Compound & Space group & System & Functional & Remark & Work function [eV] \\
\hline
Ag2AlTe3 & Cc, No. 9 & (0 1 0) facet, 13.3 Å slab & hybrid DFT (HSE06) & - & 5.85 \\
Ir5CoAl4 & P4/mmm & (110) surface, 6.3 Å film & DFT (PBEsol) & - & 5.07 \\
Pt4Ag & C2/m, No. 12 & (0 0 1) facet, 12.0 Å slab & DFT (LDA) & - & 6.07 \\
GdPtP & - & (11-20) film, about 10 Å thick & DFT (r2SCAN) & - & 3.94 \\
dihafnium nitride (Hf2N) & P-3m1, No. 164 & (10-10) facet, 13.9 Å slab & DFT (r2SCAN) & - & 3.67 \\
RhAl4Ge & I41/amd & (110) surface, 8.4 Å film & SCAN+rVV10 & - & 4.42 \\
VCo4Ga3 & - & thin (100)-oriented layer, around 8 Å thick, {110} surface in the parent cubic setting, substitutional Ir on the outermost Co sites & MVS & - & 4.72 \\
Zr2CoNi & P2_1/m, No. 11 & (0 1 0) facet, 8.0 Å slab & HISS & - & 3.97 \\
Au5Ag & P-62m, No. 189 & (10-10) facet, 12.9 Å slab & DFT (r2SCAN) & - & 4.93 \\
PdS & P42/mmc & (101) surface, 15.1 Å film & DFT (LDA) & - & 5.80 \\
Ta3Nb4Mn & P4/mmm, No. 123 & (1 1 0) facet, 11.3 Å slab & DFT (r2SCAN) & doubtful: the cells may be in different spin or electronic states, so their differences needn't come from the stated change & 4.57 \\
Ti4Al & Imma, No. 74 & (1 0 0) facet, 4.4 Å slab & DFT (PBEsol) & - & 4.14 \\
MoPAs & C2/m, No. 12 & (1 1 0) facet, 5.9 Å slab & DFT (r2SCAN) & - & 4.83 \\
MoSi2 & - & (001) film, about 8 Å thick, with Al for the outermost Si & DFT (PBEsol) & - & 3.38 \\
ZrCoCu2 & I4/mmm & (100) surface, 5.4 Å film & hybrid DFT (HSE06) & doubtful & 4.05 \\
LaYInGa & - & (110) film, about 8 Å thick, with Sn for the outermost In & MGGAC & - & 3.77 \\
TaWSe4 & Pmma & sheet, 2 layers & r2SCAN+rVV10 & - & 5.52 \\
Au9Sn & C2/m, No. 12 & (0 1 0) facet, 6.2 Å slab & DFT (r2SCAN) & - & 4.95 \\
Ba4CaZn & - & (101) film, about 8 Å thick (on the ordered crystal's own axes), with La for the outermost Ba & v2-sregTM & - & 2.75 \\
SrNiAl2 & R-3m, No. 166 & (11-20) facet, 10.4 Å slab & DFT (PBEsol) & - & 3.64 \\
HfSbTe & Immm, No. 71 & (1 0 0) facet, 9.6 Å slab & hybrid DFT (HSE06) & - & 4.40 \\
Hf2Co2In & - & thin (100)-oriented layer, ca. 7 Å thick, in the ordered crystal's own setting, outermost Co sites occupied by Ir & HSEsol & - & 3.87 \\
Pd2AuSn4 & R-3m, No. 166 & (10-11) facet, 3.7 Å slab & r2SCAN+SOC & - & 4.36 \\
WMo2Si6 & Fmmm, No. 69 & (0 0 1) facet, 13.6 Å slab & hybrid DFT (HSE06) & - & 4.05 \\